Relaxed structures from a DFT study of In on Hf's site near the interface of amorphous HfO2 on amorphous InGaZnO4

They can include metastable forms and reference structures, such as a clean host or a free molecule. Learned potentials proposed many of the starting structures, and made any amorphous part.

A periodic cell (Ga20Hf39In21O160Zn20, charge -1), relaxed in r2SCAN:
260
Lattice="11 0 0 0 11 0 0 0 26.3517" pbc="T T T"
O 7.88 1.066 0.061
O 6.054 8.414 0.119
In 1.731 9.318 0.25
O 5.191 0.095 0.468
O 4.406 5.713 0.465
Ga 0.877 4.35 0.716
O 3.445 8.274 0.687
In 9.546 2.159 0.884
O 10.389 5.617 0.914
Zn 5.235 2.034 0.985
O 0.203 7.982 1.129
O 7.631 9.791 1.54
Zn 6.977 7.497 1.589
O 7.189 5.429 1.683
In 4.847 9.572 1.818
In 1.888 1.049 1.894
In 9.695 9.573 1.856
O 0.743 10.308 1.859
Zn 7.266 0.615 2.043
O 0.769 2.856 1.993
O 1.845 5.376 1.99
O 3.662 2.157 2.192
Ga 8.994 5.522 2.244
In 3.639 6.608 2.216
O 8.781 7.464 2.311
O 6.619 2.434 2.355
Ga 0.644 6.774 2.469
O 9.259 0.878 2.648
O 9.227 3.673 2.642
O 5.365 7.755 2.794
O 3.202 10.449 2.835
Zn 2.936 3.777 2.883
Zn 6.179 4.223 2.875
O 1.976 7.833 3.132
O 5.844 10.874 3.378
O 4.5 4.871 3.461
Ga 1.608 9.625 3.57
Zn 4.228 0.945 3.708
O 10.458 5.943 3.656
Zn 8.136 2.459 3.828
In 0.097 3.853 3.789
O 10.321 9.311 3.926
O 1.225 0.638 4.092
O 7.662 6.005 4.534
In 9.123 7.619 4.519
In 10.194 0.397 4.589
O 1.985 3.999 4.581
In 5.784 7.201 4.761
Ga 6.84 10.393 4.815
O 3.66 6.804 4.932
O 6.777 3.28 5.022
O 7.294 8.668 4.987
O 8.168 0.693 5.21
O 10.197 2.655 5.204
O 3.731 1.753 5.383
O 2.042 9.434 5.428
In 3.649 4.789 5.537
Ga 7.263 4.819 5.883
Zn 5.431 2.167 6.04
In 2.012 0.64 6.082
Ga 2.973 8.001 6.095
O 5.952 0.104 6.28
O 5.628 5.596 6.308
O 9.915 7.535 6.476
O 10.96 10.764 6.492
O 4.744 8.473 6.653
Zn 0.382 8.818 6.782
Ga 10.633 3.079 6.947
Ga 7.738 0.986 7.061
O 8.337 4.902 7.384
O 1.819 7.433 7.394
Ga 4.855 10.146 7.416
O 0.059 4.79 7.461
O 0.999 1.945 7.599
O 3.255 4.46 7.554
Ga 9.745 6.126 7.597
O 6.465 2.245 7.675
Zn 5.523 6.977 7.696
O 3.118 10.707 7.678
O 9.191 2.183 7.76
O 8.465 10.605 8.031
Zn 1.746 5.611 8.092
In 10.399 0.405 8.44
O 7.175 7.284 8.63
O 0.565 9.538 8.833
In 7.781 3.456 8.899
O 5.751 10.406 8.965
Zn 2.067 2.249 9.136
Ga 4.219 4.505 9.202
O 4.456 6.427 9.191
In 7.531 9.207 9.209
Ga 2.362 9.971 9.241
O 10.18 6.715 9.349
Zn 5.511 1.348 9.418
O 3.962 2.649 9.52
O 6.077 4.486 9.906
O 3.651 8.883 9.951
O 2.374 5.372 10.104
Ga 10.843 8.378 10.116
O 2.183 0.46 10.246
O 7.165 1.94 10.263
O 10.106 0.989 10.394
In 6.295 6.59 10.487
Ga 3.125 7.125 10.496
O 9.218 9.133 10.58
O 8.845 3.974 10.674
Ga 9.516 5.689 10.752
O 1.38 2.713 10.934
O 1.394 7.927 11.02
O 6.463 8.756 11.043
Ga 4.884 9.787 11.128
O 5.08 0.6 11.272
In 8.339 0.647 11.341
Zn 0.677 0.76 11.539
In 3.44 1.787 11.548
Ga 1.705 4.373 11.62
O 8.103 6.472 11.595
Zn 6.872 3.367 11.659
O 10.922 5.102 11.785
O 4.534 6.722 11.799
O 3.48 3.851 12.132
In 8.406 8.48 12.488
O 0.385 10.049 12.467
In 9.836 3.273 12.6
Ga 4.489 5.182 12.777
O 4.115 9.345 12.754
O 8.034 2.167 12.873
Ga 1.131 8.42 12.916
O 7.923 10.517 12.983
O 6.183 4.483 13.067
O 10.34 7.599 13.065
O 2.758 1.013 13.349
O 10.924 1.671 13.286
O 1.998 6.677 13.331
Zn 5.33 8.134 13.525
O 1.188 4.029 13.611
Zn 7.513 5.805 13.835
Hf 0.129 5.891 13.843
O 7.103 7.659 13.846
Zn 10.521 10.746 13.974
O 9.338 4.825 14.114
Zn 3.232 10.264 14.191
Hf 1.664 2.254 14.458
O 4.203 5.535 14.546
Hf 7.536 0.899 14.616
O 1.82 8.847 14.707
O 5.878 2.231 15.109
Hf 2.82 6.946 15.3
O 4.56 8.093 15.34
O 9.135 10.863 15.318
O 0.8 0.253 15.471
Hf 5.339 4.141 15.478
O 8.686 2.307 15.596
O 0.531 6.55 15.594
O 3.321 2.782 15.695
O 7.011 5.224 15.719
O 6.202 10.766 15.733
O 0.635 2.624 16.141
O 3.467 10.696 16.067
In 8.937 4.283 16.17
Hf 4.668 1.193 16.508
Hf 10.18 1.208 16.519
O 2.422 5.34 16.489
Hf 5.748 8.962 16.727
Hf 1.27 9.693 16.742
O 7.475 8.045 16.939
O 2.422 7.936 17.176
O 10.774 8.226 17.312
Hf 1.984 3.526 17.446
O 5.279 4.244 17.421
O 10.875 4.567 17.396
Hf 0.852 6.453 17.638
O 10.505 10.661 17.812
O 8.284 4.674 18.048
O 5.059 7.399 17.958
O 5.907 1.462 18.066
Hf 6.701 6.079 18.148
O 9.446 2.065 18.214
O 3.472 2.197 18.178
Hf 9 8.733 18.192
O 2.203 10.353 18.346
O 5.106 9.923 18.491
O 7.986 10.442 18.603
O 1.065 2.352 18.925
O 2.099 5.1 18.877
Hf 3.532 8.539 19.038
Hf 5.2 3.179 19.196
Hf 9.972 3.888 19.214
O 8.075 7.177 19.22
O 10.615 6.066 19.379
Hf 9.621 0.528 19.585
Hf 2.491 0.948 19.654
O 5.825 5.262 19.732
O 1.63 7.76 19.684
Hf 6.306 0.237 19.758
O 9.952 8.831 20.025
O 6.831 2.471 20.18
O 4.523 1.294 20.356
O 8.69 4.775 20.522
O 0.439 0.198 20.581
Hf 1.36 5.766 20.579
O 2.969 9.942 20.608
O 9.646 2.28 20.704
O 4.25 7.611 20.677
O 4.131 3.82 20.819
O 8.115 0.194 20.948
O 0.35 4.107 20.944
Hf 9.256 6.702 20.907
Hf 0.765 9.146 21.038
O 5.98 9.919 21.437
O 2.253 1.967 21.469
Hf 4.696 5.709 21.597
Hf 7.608 3.527 21.682
O 0.15 7.075 21.833
Hf 0.341 2.246 21.852
O 7.895 7.828 21.876
O 2.593 5.995 22.111
Hf 4.162 9.226 22.242
Hf 4.124 2.329 22.334
O 6.541 5.191 22.278
Hf 7.904 9.782 22.389
O 2.061 8.744 22.613
O 10.065 9.567 22.584
O 4.049 0.221 22.844
O 6.185 2.428 22.871
O 8.964 5.647 22.882
O 5.097 7.387 23.102
O 8.763 2.867 23.226
O 4.168 4.284 23.235
O 0.588 0.814 23.461
Hf 1.53 7.039 23.525
O 0.421 3.377 23.553
Hf 7.248 6.72 23.56
O 8.511 0.127 24.024
O 7.257 8.772 24.126
O 3.266 2.106 24.318
Hf 9.716 4.406 24.316
Hf 10.395 10.428 24.377
Hf 7.326 1.992 24.539
O 3.948 9.258 24.516
O 6.121 0.313 24.57
O 0.094 6.027 24.627
O 2.941 6.365 24.772
Hf 4.125 0.234 24.869
O 5.885 5.835 24.888
O 0.611 8.636 24.903
Hf 1.204 2.067 24.997
Hf 4.013 4.358 25.195
O 8.464 6.378 25.291
Hf 4.592 7.423 25.319
O 8.239 3.614 25.561
O 5.575 3.08 25.739
Hf 7.271 10.032 25.787
O 10.801 0.815 25.938
O 10.741 3.356 25.941
Hf 10.136 7.271 25.881
O 9.302 9.264 25.919
O 2.267 3.69 26.021
O 2.385 0.367 26.125
Zn 6.868 4.827 26.23

A periodic cell (Ga20Hf39In21O160Zn20, charge +1), relaxed in HSE06:
260
Lattice="11 0 0 0 11 0 0 0 26.3517" pbc="T T T"
O 7.926 1.117 0.056
O 6.069 8.412 0.128
In 1.722 9.304 0.264
O 4.382 5.712 0.415
O 5.213 0.083 0.476
O 3.448 8.275 0.648
Ga 0.796 4.326 0.692
O 10.31 5.582 0.793
Zn 5.216 2.027 1.018
In 9.626 2.067 0.96
O 0.188 7.933 1.108
O 7.701 9.818 1.486
Zn 6.95 7.459 1.603
O 7.177 5.407 1.668
In 4.847 9.563 1.815
In 1.882 1.019 1.929
O 1.804 5.356 1.946
In 9.706 9.481 1.879
O 0.74 10.268 1.87
O 0.708 2.804 1.955
Zn 7.273 0.607 2.06
O 3.625 2.147 2.209
Ga 8.994 5.501 2.2
In 3.635 6.593 2.169
O 8.755 7.439 2.313
O 6.583 2.41 2.399
Ga 0.664 6.773 2.477
O 9.229 3.67 2.643
O 9.245 0.882 2.711
O 5.338 7.741 2.779
O 3.213 10.439 2.82
Zn 2.951 3.79 2.885
Zn 6.2 4.214 2.941
O 2.007 7.825 3.097
O 5.863 10.831 3.395
O 4.493 4.906 3.456
O 10.459 5.923 3.6
Ga 1.653 9.611 3.583
Zn 4.252 0.931 3.711
In 0.093 3.84 3.783
Zn 8.155 2.442 3.856
O 10.287 9.27 3.935
O 1.224 0.591 4.102
O 7.642 5.981 4.538
In 9.091 7.585 4.524
In 10.194 0.35 4.611
O 1.984 4.021 4.561
In 5.771 7.179 4.746
Ga 6.84 10.374 4.858
O 6.781 3.274 5.043
O 3.667 6.838 4.973
O 7.265 8.638 4.984
O 10.225 2.632 5.2
O 8.179 0.657 5.255
O 3.746 1.7 5.4
O 2.064 9.426 5.433
In 3.615 4.84 5.55
Ga 7.251 4.815 5.909
In 2.026 0.614 6.096
Zn 5.438 2.153 6.078
Ga 3.002 8.025 6.155
O 5.978 0.088 6.338
O 5.625 5.608 6.311
O 9.918 7.491 6.456
O 10.971 10.739 6.505
O 4.748 8.484 6.731
Zn 0.379 8.788 6.77
Ga 10.647 3.043 6.947
Ga 7.744 0.978 7.099
O 0.069 4.758 7.439
O 8.321 4.9 7.413
O 1.813 7.434 7.403
Ga 4.879 10.151 7.485
O 1.009 1.918 7.617
O 3.283 4.509 7.573
Ga 9.763 6.088 7.584
O 6.478 2.249 7.719
Zn 5.55 6.972 7.718
O 3.137 10.713 7.71
O 9.201 2.171 7.772
Zn 1.739 5.613 8.094
O 8.463 10.601 8.087
In 10.401 0.387 8.441
O 7.179 7.305 8.682
O 0.602 9.544 8.848
In 7.815 3.458 8.94
O 5.751 10.416 9.053
Zn 2.03 2.262 9.187
Ga 4.195 4.543 9.264
O 4.51 6.439 9.256
O 10.263 6.677 9.321
In 7.561 9.207 9.272
Ga 2.381 10.004 9.268
Zn 5.515 1.4 9.465
O 3.938 2.701 9.581
O 6.11 4.488 10.046
O 3.641 8.909 10.021
O 2.422 5.39 10.132
Ga 10.903 8.337 10.071
O 2.166 0.478 10.292
O 7.192 1.967 10.299
O 10.117 0.928 10.4
In 6.32 6.614 10.522
O 9.027 3.969 10.618
Ga 3.164 7.141 10.552
O 9.278 9.032 10.594
Ga 9.648 5.69 10.763
O 1.367 2.761 10.987
O 1.4 7.899 11.069
O 6.494 8.776 11.095
Ga 4.927 9.849 11.112
O 5.049 0.676 11.309
In 8.361 0.703 11.381
Zn 0.657 0.611 11.568
In 3.397 1.845 11.591
O 8.185 6.459 11.558
Zn 6.803 3.378 11.716
Ga 1.715 4.423 11.653
O 0.013 5.23 11.904
O 4.558 6.718 11.878
O 3.463 3.912 12.255
In 9.919 3.265 12.485
In 8.583 8.486 12.534
O 0.284 9.958 12.557
O 4.264 9.411 12.792
O 7.971 2.212 12.893
Ga 4.484 5.225 12.92
Ga 1.06 8.344 12.947
O 8.105 10.536 13.023
O 10.775 1.564 13.221
O 6.219 4.556 13.23
O 2.676 0.988 13.332
O 10.384 7.514 13.313
Zn 7.774 5.814 13.481
O 1.995 6.707 13.461
Zn 5.545 8.244 13.491
O 1.055 3.906 13.641
O 7.251 7.601 13.829
O 9.309 4.69 13.937
Zn 10.287 10.715 13.973
Hf 0.205 5.774 14.129
Zn 3.331 10.32 14.18
Hf 1.46 2.097 14.457
Hf 7.464 1.044 14.628
O 4.277 5.561 14.74
O 1.871 8.87 14.737
O 5.75 2.332 15.065
Hf 2.983 7.162 15.271
O 4.705 8.246 15.311
O 8.969 10.937 15.415
O 0.653 0.242 15.488
Hf 5.635 4.273 15.502
O 8.513 2.416 15.742
O 6.119 10.917 15.706
O 2.944 2.64 15.78
O 1.638 5.681 15.827
O 10.17 6.163 15.874
O 0.36 2.628 16.089
In 9.123 4.377 16.1
O 3.448 10.748 16.096
O 7.173 5.245 16.35
Hf 4.535 1.378 16.524
Hf 10.02 1.195 16.596
Hf 1.316 9.74 16.711
Hf 5.742 9.192 16.751
O 7.439 8.238 16.965
O 2.387 7.889 17.139
O 10.794 8.327 17.149
O 4.913 3.945 17.247
Hf 1.815 3.399 17.425
Hf 0.553 6.442 17.404
O 10.811 4.394 17.502
O 5.029 7.484 17.894
O 10.447 10.661 17.881
O 5.816 1.481 18.081
Hf 9.03 8.868 18.117
Hf 6.669 6.32 18.158
O 9.348 2.016 18.33
O 3.332 2.141 18.254
O 2.195 10.326 18.368
O 2.038 5.168 18.533
O 5.091 9.954 18.573
O 7.962 10.495 18.649
O 8.218 4.631 18.725
O 0.931 2.341 18.894
Hf 3.507 8.567 19.028
Hf 5.136 3.193 19.18
O 8.123 7.267 19.158
Hf 10.155 3.703 19.279
O 10.612 6.081 19.301
O 5.677 5.3 19.555
Hf 9.604 0.5 19.685
Hf 2.497 0.879 19.735
O 1.649 7.813 19.706
Hf 6.284 0.288 19.794
O 9.963 8.849 19.989
O 8.492 4.8 20.134
O 6.788 2.527 20.2
O 4.508 1.311 20.393
Hf 1.407 5.824 20.374
O 0.466 0.203 20.606
O 4.244 7.624 20.638
O 2.973 9.969 20.631
O 9.665 2.288 20.798
O 4.073 3.838 20.788
Hf 9.31 6.764 20.822
O 0.412 4.131 20.877
O 8.086 0.227 21.007
Hf 0.771 9.154 21.061
O 5.99 9.915 21.45
O 2.249 1.991 21.473
Hf 4.648 5.717 21.54
Hf 7.623 3.514 21.738
O 0.166 7.056 21.74
Hf 0.362 2.259 21.945
O 7.975 7.816 21.869
O 2.564 5.963 21.985
O 6.506 5.197 22.16
Hf 4.124 2.355 22.342
Hf 4.182 9.238 22.254
Hf 7.894 9.775 22.418
O 8.954 5.338 22.504
O 2.076 8.712 22.602
O 10.084 9.562 22.567
O 4.058 0.244 22.853
O 6.225 2.489 22.869
O 5.095 7.362 23.038
O 8.812 2.771 23.243
O 4.162 4.292 23.209
Hf 1.558 6.974 23.448
O 0.587 0.811 23.475
Hf 7.192 6.695 23.459
O 0.465 3.393 23.57
O 8.51 0.058 24.048
O 7.176 8.748 24.091
O 3.264 2.123 24.324
Hf 9.675 4.423 24.277
Hf 10.407 10.386 24.39
O 0.119 5.998 24.531
O 4.008 9.265 24.476
O 6.13 0.346 24.584
Hf 7.366 1.999 24.562
O 2.972 6.355 24.697
Hf 4.138 0.241 24.879
O 5.919 5.88 24.874
O 8.597 6.341 24.941
O 0.634 8.608 24.897
Hf 1.194 2.04 25.026
Hf 3.939 4.353 25.17
Hf 4.613 7.43 25.304
O 8.123 3.726 25.419
O 5.497 3.107 25.781
Hf 10.17 7.253 25.799
O 9.29 9.183 25.848
Hf 7.282 10.025 25.772
O 10.824 0.739 25.949
O 10.651 3.29 25.907
O 2.194 3.7 25.997
O 2.397 0.353 26.129
Zn 6.72 4.76 26.262

A periodic cell (Ga20Hf39In21O160Zn20, net moment 1 μB), relaxed in HSE06:
260
Lattice="11 0 0 0 11 0 0 0 26.3517" pbc="T T T"
O 7.905 1.022 0.068
O 6.062 8.387 0.103
In 1.724 9.292 0.242
O 4.375 5.705 0.422
O 5.181 0.076 0.483
Ga 0.888 4.307 0.714
O 3.441 8.258 0.659
In 9.562 2.117 0.894
O 10.4 5.574 0.863
Zn 5.229 2.01 1.015
O 0.204 7.944 1.123
O 7.667 9.757 1.517
Zn 6.98 7.467 1.586
O 7.192 5.399 1.687
In 4.841 9.55 1.81
In 1.888 1.018 1.908
In 9.709 9.514 1.861
O 0.748 10.272 1.854
O 0.782 2.828 1.995
O 1.853 5.356 1.972
Zn 7.275 0.575 2.058
O 3.646 2.134 2.208
Ga 9.014 5.49 2.204
In 3.64 6.591 2.179
O 8.786 7.425 2.31
O 6.609 2.402 2.387
Ga 0.66 6.748 2.467
O 9.243 3.649 2.623
O 9.256 0.864 2.657
O 5.354 7.734 2.767
O 3.205 10.426 2.823
Zn 2.95 3.76 2.905
Zn 6.193 4.206 2.922
O 1.988 7.814 3.115
O 5.856 10.828 3.392
O 4.496 4.893 3.464
O 10.465 5.91 3.624
Ga 1.629 9.604 3.565
Zn 4.238 0.911 3.709
Zn 8.147 2.45 3.84
In 0.103 3.834 3.783
O 10.29 9.284 3.924
O 1.209 0.61 4.086
O 7.648 5.995 4.543
In 9.103 7.59 4.511
In 10.181 0.365 4.583
O 1.987 4.017 4.585
In 5.786 7.194 4.735
Ga 6.834 10.383 4.855
O 6.771 3.29 5.035
O 3.681 6.865 4.954
O 7.275 8.651 4.984
O 8.165 0.68 5.236
O 10.194 2.648 5.191
O 3.734 1.694 5.39
O 2.036 9.444 5.423
In 3.62 4.867 5.531
Ga 7.241 4.829 5.904
In 1.994 0.638 6.075
Zn 5.42 2.174 6.056
Ga 2.988 8.046 6.129
O 5.966 0.108 6.327
O 5.622 5.636 6.309
O 9.899 7.51 6.46
O 10.939 10.764 6.488
O 4.724 8.524 6.716
Zn 0.361 8.812 6.748
Ga 10.611 3.07 6.936
Ga 7.714 1.003 7.085
O 0.039 4.782 7.435
O 8.3 4.919 7.414
O 1.795 7.452 7.372
O 3.269 4.527 7.542
Ga 4.841 10.19 7.471
O 0.973 1.943 7.594
Ga 9.732 6.113 7.596
O 6.449 2.274 7.707
Zn 5.535 7.016 7.704
O 3.098 10.752 7.696
O 9.167 2.2 7.768
Zn 1.718 5.632 8.06
O 8.427 10.627 8.076
In 10.365 0.411 8.427
O 7.147 7.352 8.685
O 0.551 9.565 8.824
In 7.778 3.487 8.939
O 5.709 10.464 9.037
Zn 1.998 2.312 9.151
Ga 4.199 4.585 9.209
O 4.46 6.488 9.219
O 10.178 6.687 9.346
In 7.513 9.254 9.283
Ga 2.32 10.053 9.252
Zn 5.471 1.443 9.456
O 3.898 2.753 9.56
O 6.071 4.542 9.965
Ga 10.839 8.355 10.045
O 3.581 8.957 9.989
O 2.352 5.446 10.07
O 2.112 0.532 10.27
O 7.138 2.008 10.307
O 10.064 0.95 10.386
In 6.273 6.66 10.523
Ga 3.104 7.186 10.498
O 9.234 9.07 10.604
O 8.914 4.004 10.682
Ga 9.54 5.729 10.819
O 1.299 2.814 10.937
O 1.338 7.936 11.033
O 6.416 8.829 11.081
Ga 4.854 9.896 11.087
O 4.97 0.719 11.281
In 8.318 0.742 11.383
Zn 0.61 0.719 11.556
In 3.342 1.921 11.56
Ga 1.626 4.494 11.57
O 8.096 6.516 11.606
Zn 6.828 3.442 11.71
O 4.483 6.777 11.822
O 10.949 5.269 11.914
O 3.336 3.978 12.22
O 0.311 10.034 12.545
In 9.862 3.317 12.581
In 8.55 8.51 12.552
Ga 4.397 5.28 12.844
O 4.167 9.472 12.769
O 7.971 2.228 12.908
Ga 1.012 8.383 12.915
O 8.018 10.565 13.009
O 6.093 4.556 13.14
O 10.824 1.639 13.262
O 2.684 1.141 13.357
O 1.926 6.778 13.421
O 10.34 7.589 13.361
Zn 5.499 8.382 13.479
O 0.983 3.97 13.701
Zn 7.56 5.878 13.733
O 7.18 7.733 13.845
O 9.232 4.793 13.937
Zn 10.39 10.781 13.995
Zn 3.252 10.411 14.149
Hf 0.144 5.82 14.177
Hf 1.515 2.228 14.528
Hf 7.494 0.99 14.628
O 4.146 5.592 14.653
O 1.827 8.955 14.729
O 5.768 2.276 15.091
Hf 2.959 7.24 15.201
O 4.703 8.275 15.309
Hf 5.41 4.231 15.438
O 9.049 10.909 15.387
O 0.733 0.411 15.527
O 8.585 2.365 15.673
O 6.16 10.845 15.749
O 3.077 2.759 15.837
O 6.977 5.364 15.773
O 1.633 5.786 15.774
O 10.191 6.037 15.989
In 8.88 4.409 16.066
O 3.386 10.815 16.06
O 0.387 2.787 16.222
Hf 10.058 1.216 16.596
Hf 4.656 1.258 16.552
Hf 1.348 9.788 16.72
Hf 5.864 9.03 16.764
O 7.554 8.079 16.903
O 2.435 7.898 17.11
O 10.862 8.299 17.114
O 5.214 4.142 17.361
Hf 0.665 6.462 17.411
Hf 1.963 3.3 17.596
O 0.043 4.267 17.668
O 10.522 10.624 17.818
O 5.116 7.4 17.885
O 8.261 4.561 18.015
O 5.969 1.435 18.088
Hf 6.758 6.075 18.104
Hf 9.075 8.741 18.102
O 9.364 1.939 18.33
O 3.564 2.128 18.279
O 2.3 10.232 18.368
O 2.196 5.142 18.549
O 5.139 9.902 18.522
O 8.02 10.372 18.593
O 1.151 1.976 18.803
Hf 3.57 8.469 19.001
O 8.144 7.155 19.144
Hf 5.297 3.161 19.202
O 10.616 5.986 19.206
Hf 9.789 3.741 19.271
O 1.672 7.715 19.643
Hf 9.697 0.397 19.659
Hf 2.621 0.787 19.721
O 5.849 5.247 19.659
Hf 6.358 0.199 19.772
O 10.01 8.808 19.957
O 6.916 2.499 20.23
O 4.631 1.236 20.412
Hf 1.404 5.709 20.353
O 8.666 4.766 20.532
O 0.525 0.096 20.622
O 4.278 7.547 20.644
O 3.024 9.859 20.624
O 0.439 4 20.712
O 9.716 2.181 20.765
O 4.183 3.779 20.789
Hf 9.268 6.68 20.846
O 8.146 0.117 20.945
Hf 0.814 9.06 21.023
O 2.317 1.93 21.429
O 6.021 9.857 21.452
Hf 4.686 5.676 21.565
O 0.173 6.95 21.694
Hf 7.603 3.548 21.791
Hf 0.419 2.221 21.858
O 7.949 7.763 21.866
O 2.561 5.873 21.964
Hf 4.169 2.293 22.339
O 6.511 5.183 22.267
Hf 4.21 9.175 22.256
Hf 7.929 9.72 22.405
O 2.087 8.62 22.587
O 10.092 9.493 22.569
O 4.072 0.178 22.849
O 6.204 2.419 22.912
O 8.926 5.519 22.86
O 5.1 7.344 23.083
O 4.163 4.247 23.209
O 8.759 2.821 23.291
O 0.615 0.785 23.448
Hf 1.552 6.897 23.426
O 0.433 3.359 23.52
Hf 7.261 6.669 23.557
O 8.526 0.053 24.022
O 7.268 8.71 24.112
O 3.288 2.071 24.31
Hf 9.709 4.376 24.357
Hf 10.424 10.379 24.364
O 3.976 9.225 24.496
O 6.139 0.274 24.591
Hf 7.338 1.952 24.589
O 0.104 5.991 24.57
O 2.969 6.306 24.683
Hf 4.14 0.195 24.876
O 5.907 5.809 24.889
O 0.634 8.601 24.89
Hf 1.217 2.023 24.994
Hf 4.008 4.323 25.169
O 8.517 6.325 25.243
Hf 4.595 7.389 25.31
O 8.245 3.575 25.61
O 5.569 3.06 25.759
Hf 10.176 7.245 25.848
Hf 7.304 9.982 25.781
O 10.81 0.767 25.914
O 10.758 3.293 25.935
O 9.323 9.211 25.892
O 2.265 3.662 25.997
O 2.387 0.34 26.116
Zn 6.843 4.77 26.249
